NaDySe2 (R-3m): calculated and measured properties

### Lattice constant c
| source | value | notes |
|---|---|---|
| expt. | 20.83 Å | α-NaFeO2 type, hexagonal axes |
| PBEsol | 20.66 Å | calculated |

### Lattice constant a
| source | value | notes |
|---|---|---|
| expt. | 4.124 Å | α-NaFeO2 type, hexagonal axes |
| PBEsol | 4.087 Å | calculated |